DFT results

With r²SCAN+rVV10, we obtain for monoclinic Fe$_2$MnTe$_3$ [No. 11] a states at Fermi level with spin-orbit coupling of 0.44 per eV per atom.
Calculations on Zn2Ti3O8 [R-3m] with r2SCAN meta-GGA yield a mean Bader charge (Zn) of 1.37 e, a mean Bader charge (Ti) of 2.33 e and a mean Bader charge (O) of -1.22 e.
With r2SCAN meta-GGA, we obtain for triclinic AgCa$_3$C [No. 2] a states at the Fermi level of 0.69 per eV per atom.
With r2SCAN meta-GGA, we obtain for monoclinic AlGa$_3$Ta$_2$ [No. 12] a mean interband ε2 from 800 to 2500 nm of 35.
Calculations on Ag2HgSiSe2S2 [C2] with r2SCAN meta-GGA yield a hydrostatic bulk modulus of 48.2 GPa.
With r²SCAN+rVV10 shifted to the HSE06 gap, we obtain for rhombohedral K$_5$AtCl$_4$ [No. 166] a refractive index at long wavelengths of 1.63, an electronic permittivity of 2.67, a refractive index at 589 nm of 1.66, a birefringence at long wavelengths of 0.005, a birefringence at 589 nm of 0.004 and a Abbe number of 32.
With r2SCAN meta-GGA, we obtain for In7IrVO8 [F-43m] an electrons per atom (filled shells, V 3d) of 3.0, a band centre from the valence band top (filled shells, V 3d) of -4.28 eV, an electrons per atom (filled shells, O 2p) of 4.9 and a band centre from the valence band top (filled shells, O 2p) of -4.95 eV.
With r²SCAN+U, we obtain for PbFeF5 [C2/c] a distance to the next valence band of its spin of 0.64 eV.